{"compound": "otherwise H-passivated Si(001)-(2×1) surface", "system": "band of the scissor of SiH2 bonded to Cl and Ge (one mode per cell) at the reacting site after the step SiH2Cl2(g) → SiH2Cl* + Cl* (at the two atoms of one dimer (bare Si and bare Ge)), 2.4 nm² cell", "method": "DFT-PBEsol", "remark": "not checked against measurements; the product may have lower forms; rough, from few k-points", "sum of the two in-plane components of the infrared intensity per cell [km/mol]": 160}
{"compound": "α-cristobalite SiO2(101) with 4.9 single silanols per nm²", "system": "band of the Si-O stretch of OH bonded to Si (mixed with the motion of the slab's own bonds; bend of OH bonded to Si; 2 modes per cell) at the reacting site after the step O-H* + SiH2I2 → O-SiH2I* + HI, 1.6 nm² cell", "method": "DFT-PBEsol", "remark": "not checked against measurements; the product may have lower forms; rough, from few k-points", "sum of the two in-plane components of the infrared intensity per cell [km/mol]": 39}